Simulation summary

compound	symmetry	system	functional	result	experiment
orthorhombic Al₃Ga₃NAs₅	Pmm2, #25	-	MACE-MPA-0 (machine-learned potential)	shear modulus (Hill average) 30.35 GPa; Young's modulus (Hill average) 79.95 GPa; Poisson's ratio (Hill average) 0.317; Vickers hardness (empirical estimate) 4.583 GPa; longitudinal speed of sound in a polycrystal 5.072 km/s; transverse speed of sound in a polycrystal 2.625 km/s	-
orthorhombic GaIn₂P₃	Imm2, #44	+2.25% shear, axes [010] and [001]	r2SCAN	lowest optical phonon at the zone centre (negative if imaginary) 70.44 cm⁻¹	-
rhombohedral AlScLu₂O₆	R-3, #148	-	SevenNet-l3i5 (machine-learned potential)	elastic constant C44 59.30 GPa; Poisson's ratio (Hill average) 0.262; longitudinal speed of sound in a polycrystal 5.733 km/s; transverse speed of sound in a polycrystal 3.254 km/s; elastic Debye temperature 477.1 K	-
rhombohedral Cu₅W	R-3c, #167	-	RPBE	density of states within about 0.4 eV of the Fermi level 0.693 states/eV per atom	-
TiSn2S3Se3	P3m1	-2.25% biaxial strain in the (0001) plane	HSE06	calculated smallest direct gap 0.928 eV	-
In5PAs4	Cm	-1.5% biaxial strain in the (001) plane	AM05	energy relative to the unstrained cell 3.614 meV/atom; mean in-plane stress, positive in tension -1.454 GPa	-
hexagonal Mn₂Sr₃Ba₃N₆	P-6, #174	(0001) biaxial strain, ε = +3%	PET-OMat-S (machine-learned potential)	volume 22.9 Å³/atom	-
hexagonal FeSi	P6₃/mmc, #194	input structure: wurtzite (B4)	LDA	net moment 0.78 μB/atom	FeSi (phase not stated): saturation moment per atom = 0.1 μB (5 K, disordered alloy, per Fe atom, magnetisation measurements)